First-principles data

| crystal | symmetry | case | functional | remark | defect formation energy [eV] |
|---|---|---|---|---|---|
| MgBe2P2 | P-3m1 | neutral P vacancy, 45-atom cell, from the pure elements | SCAN | - | 4.16 |
| Ga1 Pt3 Sr4 | #25 | neutral strontium vacancy (VSr) (next to 2 Ga and 5 Pt), 32-atom cell, from the pure elements | r²SCAN+SOC | doubtful: it includes the strain energy of another functional's geometry | 2.04 |
| NbW3Se6Te2 | Pm | neutral Li interstitial, 24-atom cell, from the pure elements | r2SCAN | doubtful: it includes the strain energy of another functional's geometry | -1.15 |
| Li2CaAg2As2 | R-3m | neutral As-on-Ag antisite, 28-atom cell, from the pure elements | MS-B86bl | doubtful: it includes the strain energy of another functional's geometry | 0.88 |
| Ge1 Si1 | #1 | neutral silicon vacancy (VSi) (site 4 of 7), 28-atom cell, Ge-rich | r²SCAN+rVV10 | doubtful: it includes the strain energy of another functional's geometry | 3.24 |
| RbMgIrCl6 | P312 | neutral F interstitial, 27-atom cell, from the pure elements | LDA | doubtful: it includes the strain energy of another functional's geometry | -1.81 |
| MgRhCu2 | P4/mmm | neutral Cu vacancy, 32-atom cell, from the pure elements | r²SCAN+SOC | doubtful: it includes the strain energy of another functional's geometry | 1.34 |
| Ga3 In1 Se4 Te2 | #8 | neutral tellurium vacancy (VTe) (next to 1 Ga and 2 In), 30-atom cell, from the pure elements | r²SCAN+D4 | - | 1.70 |
| KAs4O6Br | P6/mmm | neutral As vacancy, 36-atom cell, from the pure elements | BLYP+D3 | doubtful: it includes the strain energy of another functional's geometry | 6.16 |
| Pd9 Y2 Zr1 | #123 | neutral palladium vacancy (VPd) (site 2 of 4), 24-atom cell, from the pure elements | PBEsol | - | 1.64 |
| In6 N1 P1 Sb4 | #25 | neutral indium vacancy (VIn) (next to 1 N), 24-atom cell, from the pure elements | r²SCAN+SOC | doubtful: it includes the strain energy of another functional's geometry | 3.03 |
| Ba3 O9 Ta2 Ti1 | #164 | neutral tantalum vacancy (VTa), 45-atom cell, from the pure elements | LDA | doubtful: it includes the strain energy of another functional's geometry | 2.83 |